When CrB-type NiB (no spin) is calculated with r2SCAN, the G-modulus is 121 GPa and the modulus of elasticity is 317 GPa.

We ran r2SCAN on rhombohedral IrW2B6 in R-3m and found that its G-modulus is 219.4 GPa and its modulus of elasticity is 535 GPa.